According to DFT (PBE), Zr2Ti2Pt3Si5 (C2, monoclinic) has a computed energy band gap of 0.0 eV.